SCAN+rVV10 run on In2GaP2As (Cm), (010) surface, 10.2 Å film finished: electron affinity = 4.06 eV